Relaxed structures from a DFT study of the reaction N-W(NtBu)2(NMe2)* + N2H4 → N-W(NtBu)2(NHNH2)* + HNMe2 (co-reactant's ligand exchange; following N-H* + W(NtBu)2(NMe2)2 → N-W(NtBu)2(NMe2)* + HNMe2; the grafted W is bonded to one NH of the surface) on β-Si3N4(0001) with 6.0 NH2 and 6.0 NH per nm²

They can include metastable forms, forms that only their symmetry keeps from distorting, and reference structures, such as a clean host or a free molecule. Many lattices were held, and may come from another functional. Learned potentials proposed many of the starting structures, and made any amorphous part.

A slab (10 C, 68 H, 72 N, 45 Si and 1 W atoms), relaxed in r2SCAN+rVV10 with the first 60 atoms held:
196
Lattice="13.1581 0 0 -6.5791 11.3953 0 0 0 27.5" pbc="T T F"
H 10.907 0.976 6
H 6.859 1.361 6
H 1.971 1.461 6
H 4.328 4.775 6
H 0.28 5.159 6
H 8.55 5.26 6
H -2.251 8.573 6
H 6.859 8.958 6
H 1.971 9.058 6
H 4.546 1.866 6.36
H -0.657 2.727 6.36
H 9.269 3.005 6.359
H -2.033 5.664 6.36
H 5.922 6.525 6.36
H 2.689 6.803 6.359
H 4.546 9.463 6.36
H -0.657 10.323 6.36
H -3.89 10.602 6.359
N 8.772 0 7.197
Si 10.487 0.212 7.197
Si 7.731 1.379 7.197
Si 1.52 2.207 7.197
N -0.203 2.392 7.197
N 4.609 2.426 7.197
N 8.752 2.779 7.197
N 2.193 3.798 7.197
Si 3.908 4.011 7.197
Si 1.152 5.177 7.197
Si 8.099 6.006 7.197
N -1.97 6.225 7.197
N 6.376 6.191 7.197
N 2.173 6.577 7.197
N -4.386 7.597 7.197
Si -2.672 7.809 7.197
Si 7.731 8.975 7.197
Si 1.52 9.804 7.197
N -0.203 9.989 7.197
N 4.609 10.023 7.197
N -4.406 10.375 7.197
N 4.386 0 8.649
N 10.985 1.02 8.649
N 1.97 1.372 8.649
N 6.783 1.406 8.649
Si 5.059 1.591 8.649
Si -1.152 2.42 8.649
Si 9.251 3.586 8.649
N -2.193 3.799 8.649
N 4.406 4.818 8.649
N 0.203 5.205 8.649
N 8.549 5.171 8.649
Si -1.52 5.389 8.649
Si 5.427 6.218 8.649
Si 2.672 7.384 8.649
N 4.386 7.597 8.649
N -2.173 8.617 8.649
N 1.97 8.969 8.649
N 6.782 9.003 8.649
Si 5.059 9.188 8.649
Si -1.152 10.017 8.649
Si -3.908 11.183 8.649
Si 10.491 0.2 10.097
Si 7.739 1.39 10.101
Si 1.506 2.209 10.102
N -0.218 2.395 10.094
N 4.614 2.412 10.094
N 8.761 2.792 10.095
N 2.192 3.8 10.132
Si 3.913 3.998 10.1
Si 1.159 5.19 10.103
Si 8.086 6.007 10.101
N -1.96 6.212 10.095
N 6.361 6.189 10.094
N 2.183 6.591 10.096
N -4.386 7.597 10.129
Si -2.665 7.797 10.1
Si 7.738 8.988 10.101
Si 1.505 9.803 10.103
N -0.22 9.987 10.095
N 4.616 10.009 10.094
N -4.401 10.391 10.094
N 2.192 11.393 10.124
N 10.992 1.004 11.546
N 4.382 0 11.643
N 1.95 1.379 11.557
N 6.792 1.424 11.551
Si 5.075 1.585 11.554
Si -1.163 2.409 11.556
Si 9.247 3.603 11.557
N -2.192 3.8 11.649
N 4.413 4.798 11.556
N 0.219 5.227 11.562
N 8.533 5.177 11.555
Si -1.503 5.387 11.558
Si 5.419 6.204 11.554
Si 2.671 7.401 11.555
N 4.389 7.595 11.647
N -2.172 8.601 11.552
N 1.947 8.969 11.562
N 6.794 9.017 11.554
Si 5.075 9.182 11.553
Si -1.167 10.006 11.554
Si -3.915 11.201 11.555
N -0.16 2.417 12.94
N 4.57 2.445 12.941
N 8.746 2.735 12.939
N 6.422 6.219 12.937
N -2.015 6.255 12.939
N -0.167 10.018 12.936
N 4.557 10.05 12.931
N -4.41 10.327 12.939
Si 10.469 0.229 13.002
Si 7.718 1.37 13.016
Si 1.534 2.209 13.021
Si 3.902 4.013 13.014
Si 1.149 5.162 13.024
Si 8.118 6.008 13.019
N 2.201 6.519 12.951
Si -2.683 7.827 13.014
Si 7.722 8.963 13.017
Si 1.527 9.827 13.016
N 8.768 0.01 13.137
N 2.196 3.798 13.18
N -4.389 7.599 13.178
H 4.165 1.812 13.631
H 9.503 2.678 13.624
H -0.51 3.078 13.634
H -2.431 5.623 13.625
H 2.997 6.396 13.585
H 6.087 6.907 13.614
H 4.183 9.424 13.643
H -3.649 10.281 13.619
H -0.518 10.675 13.634
H 1.945 7.965 14.266
N 10.884 1.114 14.421
N 6.755 1.269 14.445
N 2.096 1.381 14.432
N 4.352 4.921 14.418
N 0.15 5.106 14.432
N 8.676 5.179 14.429
N -2.261 8.728 14.426
N 6.718 8.889 14.424
H 5.34 5.121 14.52
N 1.988 8.976 14.451
H 1.778 0.43 14.566
H 11.864 1.283 14.601
H 6.114 2.024 14.645
H 8.372 4.224 14.561
H -0.514 5.858 14.556
H -1.283 8.889 14.635
H 6.064 9.645 14.58
H 10.412 0.718 15.228
H -2.763 8.422 15.249
H 7.301 1 15.259
H 2.024 1.92 15.286
H 3.964 4.558 15.279
H 0.654 4.915 15.289
H 8.607 5.713 15.286
H 7.201 8.638 15.276
H 4.872 6.971 16.234
H 9.56 2.247 16.41
W 1.809 9.367 16.371
H -1.937 10.085 16.748
N 2.248 11.045 16.796
H 2.84 5.551 16.904
H -0.569 11.196 16.865
H 11.424 0.555 17.007
H -1.546 7.672 16.998
N -0.051 9.161 16.962
H 0.11 7.076 17.185
N 2.716 8.133 17.234
C -0.968 10.254 17.239
H 8.02 2.172 17.287
C 4.969 7.286 17.277
H 5.381 8.3 17.289
C 9.099 2.006 17.372
C -0.566 7.891 17.445
C 9.382 0.556 17.785
H 5.667 6.616 17.791
C 10.891 0.326 17.932
C 3.012 5.855 17.94
C 3.6 7.272 17.966
H 9.492 2.698 18.123
H 4.501 10.674 18.183
H -1.149 10.348 18.321
H 3.691 5.14 18.415
H 2.056 5.83 18.47
H -0.692 7.906 18.539
H 11.299 0.958 18.726
H 7.617 0.413 19.042
C 8.698 0.272 19.13
C 3.728 7.753 19.415
H 4.155 8.758 19.447
H 2.308 10.635 19.436
H 9.075 0.946 19.906
H 2.745 7.782 19.893
H 4.375 7.082 19.989

A slab (10 C, 68 H, 72 N, 45 Si and 1 W atoms), relaxed in r2SCAN+rVV10 with the first 60 atoms held:
196
Lattice="13.1581 0 0 -6.5791 11.3953 0 0 0 27.5" pbc="T T F"
H 10.907 0.976 6
H 6.859 1.361 6
H 1.971 1.461 6
H 4.328 4.775 6
H 0.28 5.159 6
H 8.55 5.26 6
H -2.251 8.573 6
H 6.859 8.958 6
H 1.971 9.058 6
H 4.546 1.866 6.36
H -0.657 2.727 6.36
H 9.269 3.005 6.359
H -2.033 5.664 6.36
H 5.922 6.525 6.36
H 2.689 6.803 6.359
H 4.546 9.463 6.36
H -0.657 10.323 6.36
H -3.89 10.602 6.359
N 8.772 0 7.197
Si 10.487 0.212 7.197
Si 7.731 1.379 7.197
Si 1.52 2.207 7.197
N -0.203 2.392 7.197
N 4.609 2.426 7.197
N 8.752 2.779 7.197
N 2.193 3.798 7.197
Si 3.908 4.011 7.197
Si 1.152 5.177 7.197
Si 8.099 6.006 7.197
N -1.97 6.225 7.197
N 6.376 6.191 7.197
N 2.173 6.577 7.197
N -4.386 7.597 7.197
Si -2.672 7.809 7.197
Si 7.731 8.975 7.197
Si 1.52 9.804 7.197
N -0.203 9.989 7.197
N 4.609 10.023 7.197
N -4.406 10.375 7.197
N 4.386 0 8.649
N 10.985 1.02 8.649
N 1.97 1.372 8.649
N 6.783 1.406 8.649
Si 5.059 1.591 8.649
Si -1.152 2.42 8.649
Si 9.251 3.586 8.649
N -2.193 3.799 8.649
N 4.406 4.818 8.649
N 0.203 5.205 8.649
N 8.549 5.171 8.649
Si -1.52 5.389 8.649
Si 5.427 6.218 8.649
Si 2.672 7.384 8.649
N 4.386 7.597 8.649
N -2.173 8.617 8.649
N 1.97 8.969 8.649
N 6.782 9.003 8.649
Si 5.059 9.188 8.649
Si -1.152 10.017 8.649
Si -3.908 11.183 8.649
Si 10.493 0.2 10.102
Si 7.741 1.389 10.097
Si 1.505 2.208 10.101
N -0.22 2.392 10.096
N 4.616 2.414 10.093
N 8.761 2.792 10.094
N 2.192 3.799 10.131
Si 3.913 3.999 10.101
Si 1.159 5.189 10.101
Si 8.086 6.006 10.102
N -1.962 6.21 10.095
N 6.36 6.19 10.095
N 2.182 6.591 10.096
N -4.386 7.597 10.13
Si -2.664 7.796 10.101
Si 7.739 8.987 10.099
Si 1.506 9.804 10.102
N -0.218 9.987 10.092
N 4.617 10.008 10.097
N -4.399 10.39 10.093
N 2.194 11.393 10.125
N 6.795 1.421 11.544
N 4.386 0.002 11.64
N 10.99 0.999 11.556
N 1.953 1.377 11.555
Si 5.079 1.588 11.553
Si -1.164 2.404 11.559
Si 9.243 3.6 11.559
N 4.409 4.802 11.557
N 0.215 5.218 11.554
N 8.532 5.176 11.556
Si -1.506 5.382 11.556
Si 5.418 6.205 11.558
Si 2.667 7.4 11.558
N -2.168 8.6 11.553
N 1.95 8.971 11.56
N 6.796 9.015 11.553
Si 5.076 9.183 11.557
Si -1.165 10.007 11.55
Si -3.909 11.201 11.552
N 10.964 3.795 11.651
N 4.387 7.596 11.655
N -0.16 2.406 12.941
N 4.575 2.452 12.938
N 8.738 2.732 12.942
N 6.423 6.218 12.941
N -2.016 6.25 12.937
N 2.179 6.517 12.946
N -0.164 10.02 12.93
N 4.571 10.053 12.942
N -4.398 10.325 12.934
Si 10.476 0.229 13.022
Si 7.718 1.361 13.008
Si 1.535 2.203 13.02
Si 3.9 4.017 13.015
Si 1.142 5.151 13.015
Si 8.12 6.009 13.02
Si -2.675 7.826 13.018
Si 7.733 8.963 13.009
Si 1.527 9.825 13.015
N 8.773 0.004 13.147
N 2.194 3.793 13.179
N -4.381 7.599 13.178
H 4.175 1.817 13.63
H 9.495 2.675 13.626
H -0.507 3.072 13.633
H -2.443 5.618 13.617
H 2.96 6.423 13.6
H 6.088 6.903 13.62
H -3.639 10.278 13.617
H -0.508 10.695 13.615
H 4.233 9.423 13.666
H 1.741 7.967 14.308
N 10.874 1.117 14.445
N 6.731 1.231 14.411
N 2.103 1.378 14.429
N 4.333 4.925 14.427
N 0.13 5.078 14.411
N 8.683 5.18 14.428
N -2.235 8.723 14.428
N 6.744 8.894 14.425
H 5.318 5.126 14.549
H -0.546 5.82 14.53
N 1.959 8.96 14.452
H 1.79 0.426 14.567
H 8.382 4.224 14.563
H -1.252 8.92 14.57
H 6.084 9.644 14.586
H 11.845 1.305 14.651
H 6.102 1.977 14.664
H 7.221 0.83 15.202
H 10.348 0.829 15.264
H 2.028 1.919 15.281
H 3.924 4.563 15.28
H 0.609 4.865 15.276
H 8.633 5.713 15.286
H -2.661 8.384 15.281
H 7.28 8.696 15.261
H 3.944 7.014 16.271
W 2.314 9.373 16.341
H 5.622 7.535 16.357
H 8.074 2.314 16.465
H -0.747 6.86 16.552
N 4.212 9.056 16.724
C 4.633 7.666 16.815
N 2.029 11.07 16.806
H 6.089 0.712 16.964
H 6.153 9.827 16.981
H 1.42 5.597 17.129
H 4.836 10.993 17.224
N 1.403 8.218 17.307
C 8.496 2.027 17.432
H 9.584 2.115 17.364
C 5.137 9.957 17.381
C -0.779 7.233 17.578
H -1.254 8.218 17.569
C 8.099 0.593 17.81
C 6.575 0.465 17.91
H 4.678 7.329 17.863
C 0.641 7.343 18.147
H 8.141 2.733 18.189
C 1.313 5.963 18.153
H -1.388 6.552 18.182
H -0.271 10.831 18.167
H 5.186 9.766 18.466
H 2.311 6.031 18.595
H 6.185 1.133 18.684
H 0.722 5.243 18.727
H 9.815 0.316 19.112
C 8.726 0.239 19.165
H 1.886 10.61 19.442
C 0.589 7.893 19.577
H 0.103 8.872 19.591
H 8.368 0.919 19.945
H 1.601 8.005 19.976
H 0.029 7.218 20.23

A slab (10 C, 68 H, 72 N, 45 Si and 1 W atoms), relaxed in r2SCAN+rVV10 with the first 60 atoms held:
196
Lattice="13.1581 0 0 -6.5791 11.3953 0 0 0 27.5" pbc="T T F"
H 10.907 0.976 6
H 6.859 1.361 6
H 1.971 1.461 6
H 4.328 4.775 6
H 0.28 5.159 6
H 8.55 5.26 6
H -2.251 8.573 6
H 6.859 8.958 6
H 1.971 9.058 6
H 4.546 1.866 6.36
H -0.657 2.727 6.36
H 9.268 3.005 6.359
H -2.033 5.664 6.36
H 5.922 6.525 6.36
H 2.69 6.803 6.359
H 4.546 9.463 6.36
H -0.657 10.323 6.36
H -3.89 10.602 6.359
N 8.772 0 7.197
Si 10.487 0.212 7.197
Si 7.731 1.378 7.197
Si 1.52 2.207 7.197
N -0.203 2.392 7.197
N 4.609 2.426 7.197
N 8.752 2.779 7.197
N 2.193 3.798 7.197
Si 3.908 4.011 7.197
Si 1.152 5.177 7.197
Si 8.099 6.006 7.197
N -1.97 6.225 7.197
N 6.376 6.19 7.197
N 2.173 6.577 7.197
N -4.386 7.597 7.197
Si -2.672 7.809 7.197
Si 7.731 8.975 7.197
Si 1.52 9.804 7.197
N -0.203 9.989 7.197
N 4.609 10.023 7.197
N -4.406 10.375 7.197
N 4.386 0 8.649
N 10.985 1.02 8.649
N 1.97 1.372 8.649
N 6.782 1.406 8.649
Si 5.059 1.591 8.649
Si -1.152 2.42 8.649
Si 9.251 3.586 8.649
N -2.193 3.798 8.649
N 4.406 4.818 8.649
N 0.203 5.205 8.649
N 8.549 5.171 8.649
Si -1.52 5.39 8.649
Si 5.427 6.218 8.649
Si 2.672 7.384 8.649
N 4.386 7.597 8.649
N -2.173 8.617 8.649
N 1.97 8.969 8.649
N 6.782 9.003 8.649
Si 5.059 9.188 8.649
Si -1.152 10.017 8.649
Si -3.908 11.183 8.649
N 8.774 0 10.125
Si 10.495 0.2 10.103
Si 7.739 1.388 10.098
Si 1.504 2.207 10.104
N -0.22 2.392 10.096
N 4.614 2.412 10.095
N 8.762 2.79 10.094
N 2.191 3.797 10.133
Si 3.912 3.998 10.102
Si 1.16 5.189 10.1
Si 8.085 6.006 10.101
N -1.961 6.213 10.094
N 6.36 6.186 10.094
N 2.183 6.587 10.093
N -4.386 7.596 10.129
Si -2.666 7.798 10.101
Si 7.739 8.987 10.099
Si 1.505 9.805 10.101
N -0.22 9.99 10.095
N 4.619 10.01 10.094
N -4.4 10.391 10.096
N 6.793 1.421 11.548
N 4.383 0.001 11.65
N 10.997 0.998 11.562
N 1.941 1.376 11.564
Si 5.074 1.588 11.557
Si -1.166 2.41 11.556
Si 9.247 3.602 11.554
N -2.192 3.801 11.647
N 4.409 4.797 11.558
N 0.217 5.221 11.556
N 8.531 5.173 11.554
Si -1.503 5.389 11.554
Si 5.415 6.201 11.555
Si 2.67 7.401 11.553
N 4.389 7.592 11.641
N -2.171 8.6 11.555
N 1.949 8.967 11.551
N 6.796 9.012 11.55
Si 5.076 9.178 11.553
Si -1.165 10.006 11.557
Si -3.915 11.199 11.56
N 4.564 2.451 12.941
N 8.757 2.718 12.932
N 6.42 6.21 12.938
N -2.02 6.25 12.937
N 2.18 6.533 12.94
N -0.163 10.007 12.94
N 4.562 10.035 12.933
N -4.411 10.321 12.94
Si 10.462 0.203 13.013
Si 7.725 1.355 13.005
Si 1.533 2.213 13.027
N -0.168 2.447 12.953
Si 3.898 4.023 13.023
Si 1.153 5.174 13.015
Si 8.114 6.004 13.016
Si -2.684 7.825 13.018
Si 7.721 8.956 13.012
Si 1.533 9.796 13.016
N 2.186 11.385 13.137
N 2.19 3.802 13.187
N 8.771 7.593 13.177
H 4.166 1.817 13.635
H 9.486 2.706 13.643
H -0.46 3.2 13.584
H -2.452 5.616 13.61
H 2.932 6.498 13.629
H 6.082 6.895 13.616
H 4.167 9.402 13.629
H -3.654 10.273 13.625
H -0.49 10.692 13.624
H 11.867 1.496 14.261
N 10.971 1.024 14.447
N 6.754 1.274 14.426
N 2.082 1.374 14.434
N 4.338 4.925 14.431
N 0.139 5.119 14.416
N 8.681 5.172 14.422
N -2.246 8.723 14.428
N 6.725 8.863 14.419
N 2.103 9.012 14.445
H -0.534 5.871 14.503
H 1.765 0.421 14.553
H 6.114 2.038 14.601
H 8.356 4.227 14.58
H 5.321 5.127 14.56
H 1.771 8.078 14.643
H -1.267 8.941 14.559
H 6.095 9.627 14.632
H 7.331 1.068 15.235
H 7.237 8.575 15.242
H 1.991 1.903 15.293
H 3.914 4.589 15.287
H 0.645 4.984 15.281
H 8.665 5.716 15.275
H -2.672 8.396 15.286
H 2.058 9.618 15.26
H -1.883 4.441 16.114
W 10.744 0.648 16.364
H -0.121 10.942 16.443
H 0.394 3.402 16.693
H 5.37 8.422 16.699
N 9.072 0.208 16.813
H 3.737 9.077 16.849
H 7.299 9.946 16.944
N 5.265 10.518 16.929
H 7.001 2.007 17.055
H 0.426 0.284 17.156
N 11.397 2.042 17.209
C -2.142 4.415 17.175
C 4.76 9.183 17.206
H 9.935 4.274 17.26
H 0.719 9.642 17.309
C 0.323 10.658 17.401
C 6.628 10.686 17.404
H -1.875 5.375 17.632
C 0.108 3.446 17.748
C 8.02 0.23 17.812
C -1.41 3.262 17.873
C 7.465 1.649 17.977
H 8.275 2.335 18.241
H 0.422 4.409 18.165
H -0.468 10.648 18.157
H 0.634 2.65 18.282
H 4.786 8.974 18.287
H 6.684 10.553 18.495
H 6.71 1.674 18.77
H 2.463 10.161 19.046
C 2.038 11.163 19.149
C -1.81 3.194 19.349
H 10.266 3.064 19.442
H 9.415 0.45 19.458
H -1.32 2.348 19.837
H -1.524 4.113 19.87
H 1.271 11.139 19.929

A slab (10 C, 68 H, 72 N, 45 Si and 1 W atoms), relaxed in r2SCAN+rVV10 with the first 60 atoms held:
196
Lattice="13.1581 0 0 -6.5791 11.3953 0 0 0 27.5" pbc="T T F"
H 10.907 0.976 6
H 6.859 1.361 6
H 1.971 1.461 6
H 4.328 4.775 6
H 0.28 5.159 6
H 8.55 5.26 6
H -2.251 8.573 6
H 6.859 8.958 6
H 1.971 9.058 6
H 4.546 1.866 6.36
H -0.657 2.727 6.36
H 9.269 3.005 6.359
H -2.033 5.664 6.36
H 5.922 6.525 6.36
H 2.689 6.803 6.359
H 4.546 9.463 6.36
H -0.657 10.323 6.36
H -3.89 10.602 6.359
N 8.772 0 7.197
Si 10.487 0.212 7.197
Si 7.731 1.379 7.197
Si 1.52 2.207 7.197
N -0.203 2.392 7.197
N 4.609 2.426 7.197
N 8.752 2.779 7.197
N 2.193 3.798 7.197
Si 3.908 4.011 7.197
Si 1.152 5.177 7.197
Si 8.099 6.006 7.197
N -1.97 6.225 7.197
N 6.376 6.191 7.197
N 2.173 6.577 7.197
N -4.386 7.597 7.197
Si -2.672 7.809 7.197
Si 7.731 8.975 7.197
Si 1.52 9.804 7.197
N -0.203 9.989 7.197
N 4.609 10.023 7.197
N -4.406 10.375 7.197
N 4.386 0 8.649
N 10.985 1.02 8.649
N 1.97 1.372 8.649
N 6.783 1.406 8.649
Si 5.059 1.591 8.649
Si -1.152 2.42 8.649
Si 9.251 3.586 8.649
N -2.193 3.799 8.649
N 4.406 4.818 8.649
N 0.203 5.205 8.649
N 8.549 5.171 8.649
Si -1.52 5.389 8.649
Si 5.427 6.218 8.649
Si 2.672 7.384 8.649
N 4.386 7.597 8.649
N -2.173 8.617 8.649
N 1.97 8.969 8.649
N 6.782 9.003 8.649
Si 5.059 9.188 8.649
Si -1.152 10.017 8.649
Si -3.908 11.183 8.649
N 8.775 0 10.124
Si 10.496 0.2 10.102
Si 7.74 1.388 10.097
Si 1.505 2.206 10.103
N -0.22 2.392 10.096
N 4.613 2.412 10.094
N 8.762 2.79 10.094
N 2.192 3.797 10.132
Si 3.912 3.998 10.101
Si 1.16 5.188 10.1
Si 8.085 6.006 10.101
N -1.961 6.213 10.093
N 6.36 6.187 10.094
N 2.184 6.587 10.093
N -4.386 7.596 10.129
Si -2.666 7.798 10.101
Si 7.739 8.987 10.1
Si 1.506 9.805 10.101
N -0.22 9.99 10.094
N 4.619 10.01 10.094
N -4.399 10.391 10.096
N 6.792 1.42 11.544
N 4.384 0.001 11.649
N 10.997 0.999 11.562
N 1.942 1.375 11.563
Si 5.074 1.588 11.555
Si -1.166 2.41 11.556
Si 9.247 3.602 11.553
N -2.193 3.801 11.647
N 4.409 4.798 11.557
N 0.217 5.221 11.556
N 8.531 5.174 11.554
Si -1.503 5.389 11.554
Si 5.415 6.202 11.555
Si 2.67 7.401 11.553
N 4.388 7.593 11.642
N -2.171 8.6 11.555
N 1.95 8.968 11.551
N 6.796 9.013 11.551
Si 5.076 9.179 11.554
Si -1.165 10.005 11.556
Si -3.915 11.199 11.56
N 4.564 2.452 12.939
N 8.754 2.719 12.93
N 6.42 6.21 12.937
N -2.018 6.251 12.937
N 2.178 6.533 12.94
N -0.163 10.005 12.94
N 4.564 10.038 12.934
N -4.41 10.322 12.941
Si 10.462 0.205 13.014
Si 7.725 1.354 13
Si 1.533 2.213 13.026
N -0.169 2.445 12.953
Si 3.898 4.023 13.021
Si 1.152 5.173 13.014
Si 8.115 6.004 13.016
Si -2.683 7.825 13.018
Si 7.722 8.957 13.014
Si 1.533 9.796 13.016
N 2.185 11.385 13.134
N 2.19 3.802 13.184
N 8.771 7.593 13.178
H 4.168 1.818 13.633
H 9.481 2.71 13.643
H -0.46 3.197 13.584
H -2.446 5.616 13.612
H 2.929 6.499 13.63
H 6.081 6.892 13.617
H 4.171 9.405 13.631
H -3.653 10.276 13.625
H -0.491 10.689 13.623
H 11.857 1.501 14.273
N 6.75 1.273 14.418
N 2.082 1.376 14.434
N 4.338 4.924 14.43
N 0.14 5.112 14.418
N 8.681 5.173 14.423
N -2.245 8.722 14.429
N 6.728 8.867 14.423
N 2.105 9.013 14.444
N 10.961 1.028 14.452
H -0.528 5.866 14.519
H 1.764 0.424 14.557
H 6.114 2.04 14.595
H 8.354 4.231 14.587
H 5.321 5.124 14.558
H 1.772 8.08 14.644
H -1.266 8.936 14.564
H 6.098 9.631 14.634
H 7.327 1.062 15.227
H 7.241 8.582 15.247
H 1.993 1.908 15.291
H 3.915 4.587 15.285
H 0.65 4.96 15.28
H 8.671 5.721 15.273
H -2.677 8.397 15.285
H 2.062 9.621 15.258
H -1.967 4.473 16.189
W 10.698 0.652 16.365
H -0.182 10.945 16.376
H 5.389 8.445 16.729
N 9.025 0.181 16.778
H 0.294 3.459 16.837
H 3.74 9.069 16.854
N 5.238 10.541 16.941
H 6.972 2.008 16.997
H 7.28 10.006 16.975
H 0.376 0.342 17.161
N 11.298 2.052 17.239
C -2.269 4.421 17.238
C 4.757 9.197 17.222
H 0.636 9.634 17.246
H 9.807 4.265 17.273
C 0.252 10.654 17.337
C 6.595 10.741 17.422
H -2.035 5.374 17.726
C 7.956 0.212 17.761
C 7.42 1.639 17.922
C -1.551 3.263 17.941
C -0.032 3.475 17.88
H -0.545 10.653 18.087
H 8.237 2.31 18.197
H 0.247 4.433 18.329
H 4.774 8.997 18.305
H 0.486 2.676 18.417
H 6.647 10.625 18.516
H 6.657 1.673 18.706
H 2.362 10.13 19.01
C 1.95 11.138 19.106
H 9.332 0.412 19.427
C 11.153 3.162 19.4
H 10.071 3.02 19.454
H 11.636 2.311 19.889
H -1.747 4.072 19.948
H 1.172 11.124 19.876

A slab (10 C, 72 H, 74 N, 45 Si and 1 W atoms), relaxed in r2SCAN+rVV10 with the first 60 atoms held:
202
Lattice="13.1581 0 0 -6.5791 11.3953 0 0 0 27.5" pbc="T T F"
H 10.907 0.976 6
H 6.859 1.361 6
H 1.971 1.461 6
H 4.328 4.775 6
H 0.28 5.159 6
H 8.55 5.26 6
H -2.251 8.573 6
H 6.859 8.958 6
H 1.971 9.058 6
H 4.546 1.866 6.36
H -0.657 2.727 6.36
H 9.269 3.005 6.359
H -2.033 5.664 6.36
H 5.922 6.525 6.36
H 2.689 6.803 6.359
H 4.546 9.463 6.36
H -0.657 10.323 6.36
H -3.89 10.602 6.359
N 8.772 0 7.197
Si 10.487 0.212 7.197
Si 7.731 1.379 7.197
Si 1.52 2.207 7.197
N -0.203 2.392 7.197
N 4.609 2.426 7.197
N 8.752 2.779 7.197
N 2.193 3.798 7.197
Si 3.908 4.011 7.197
Si 1.152 5.177 7.197
Si 8.099 6.006 7.197
N -1.97 6.225 7.197
N 6.376 6.191 7.197
N 2.173 6.577 7.197
N -4.386 7.597 7.197
Si -2.672 7.809 7.197
Si 7.731 8.975 7.197
Si 1.52 9.804 7.197
N -0.203 9.989 7.197
N 4.609 10.023 7.197
N -4.406 10.375 7.197
N 4.386 0 8.649
N 10.985 1.02 8.649
N 1.97 1.372 8.649
N 6.783 1.406 8.649
Si 5.059 1.591 8.649
Si -1.152 2.42 8.649
Si 9.251 3.586 8.649
N -2.193 3.799 8.649
N 4.406 4.818 8.649
N 0.203 5.205 8.649
N 8.549 5.171 8.649
Si -1.52 5.389 8.649
Si 5.427 6.218 8.649
Si 2.672 7.384 8.649
N 4.386 7.597 8.649
N -2.173 8.617 8.649
N 1.97 8.969 8.649
N 6.782 9.003 8.649
Si 5.059 9.188 8.649
Si -1.152 10.017 8.649
Si -3.908 11.183 8.649
N 8.775 0.001 10.122
Si 10.494 0.205 10.111
Si 7.736 1.383 10.099
Si 1.505 2.209 10.1
N -0.22 2.391 10.096
N 4.617 2.411 10.097
N 8.765 2.789 10.102
N 2.193 3.799 10.131
Si 3.914 3.995 10.101
Si 1.16 5.189 10.1
Si 8.09 6.008 10.104
N -1.962 6.213 10.098
N 6.363 6.185 10.092
N 2.175 6.592 10.093
N -4.384 7.598 10.123
Si -2.665 7.801 10.101
Si 7.74 8.988 10.096
Si 1.507 9.808 10.099
N -0.219 9.987 10.092
N 4.618 10.016 10.087
N -4.397 10.39 10.094
N 6.789 1.376 11.544
Si 5.404 6.21 11.543
N 6.791 9.02 11.54
Si 5.07 9.178 11.538
N 10.986 1.008 11.577
N 1.955 1.378 11.554
Si 5.079 1.579 11.556
Si -1.165 2.408 11.557
Si 9.245 3.603 11.563
N 4.413 4.797 11.555
N 0.218 5.217 11.558
N 8.539 5.189 11.573
Si -1.502 5.388 11.555
Si 2.661 7.41 11.55
N 4.378 7.594 11.62
N -2.167 8.601 11.555
N 1.949 8.979 11.551
Si -1.156 10.006 11.558
Si -3.911 11.2 11.553
N -2.189 3.803 11.65
N -2.195 11.391 11.652
N -0.148 2.439 12.935
N 4.578 2.452 12.941
N -2.017 6.26 12.939
N 6.391 6.259 12.934
N 2.172 6.541 12.938
N -0.147 10.015 12.94
N 4.55 10.022 12.908
N -4.418 10.34 12.939
Si 7.733 1.367 13.006
Si 1.549 2.21 13.017
N 8.704 2.775 12.96
Si 3.906 4.022 13.019
Si 1.163 5.17 13.008
Si 8.079 6.048 13.01
Si -2.688 7.834 13.017
Si 7.712 8.979 13.002
Si 1.554 9.823 13.015
Si 10.502 0.207 13.058
N -4.391 7.62 13.144
N 8.791 0.022 13.152
N 2.2 3.8 13.175
H 4.185 1.821 13.641
H -0.451 3.147 13.603
H 8.367 3.495 13.62
H 2.92 6.512 13.631
H 6.062 6.986 13.573
H 4.194 9.395 13.629
H -3.662 10.286 13.624
H -0.49 10.688 13.627
H -2.169 5.656 13.741
H 12.083 1.219 14.311
N 6.781 1.306 14.44
N 2.081 1.38 14.437
H 10.774 3.457 14.366
N 4.333 4.932 14.425
N 0.179 5.11 14.442
N -2.251 8.72 14.43
N 6.716 8.877 14.406
N 2.123 9.032 14.435
H 1.763 0.424 14.543
N 11.135 0.88 14.506
N 8.325 5.136 14.464
H 5.305 5.188 14.524
H 6.115 2.038 14.643
H -0.369 5.937 14.643
H -1.274 8.936 14.577
H 6.095 9.645 14.635
H 1.788 8.105 14.653
H 9.239 5.072 14.911
H 9.072 2.589 15.191
H 7.614 5.329 15.158
H 7.225 8.572 15.226
H 2.145 9.637 15.248
H 7.303 1.003 15.256
H 1.923 1.904 15.29
N 10.674 3.766 15.337
H 3.945 4.58 15.291
H 0.736 4.864 15.253
H -2.708 8.43 15.285
H -1.577 3.568 15.762
N 9.774 2.775 15.908
H 4.89 8.432 16.358
W 10.794 0.754 16.475
H 0.09 10.723 16.469
H 9.289 3.22 16.685
H 7.091 9.626 16.943
N 9.145 0.273 16.994
H 3.43 9.238 16.952
N 5.137 10.452 16.974
C 4.506 9.152 17.097
H 6.924 1.813 17.202
H 0.135 4.095 17.268
H 1.003 9.478 17.341
H -6.155 11.354 17.318
C 0.506 10.447 17.443
N 11.835 1.825 17.456
C 6.502 10.397 17.46
H 1.167 2.729 17.742
C 8.077 0.111 17.946
C 7.346 1.448 18.143
C 0.392 3.419 18.089
H -2.215 4.282 18.117
H 4.693 8.729 18.098
H -0.323 10.331 18.148
H 8.041 2.201 18.528
C -0.851 2.638 18.539
H 6.522 10.143 18.534
H 6.528 1.34 18.862
H 0.8 4.017 18.909
C -1.949 3.629 18.954
H 2.626 10.118 19.175
H 10.317 3.082 19.272
C 2.078 11.056 19.294
H 0.333 1.082 19.491
H 9.355 0.415 19.669
C -0.491 1.754 19.742
H -1.614 4.26 19.783
H 11.807 1.144 20.028
H 1.285 10.909 20.034
H -0.191 2.367 20.598
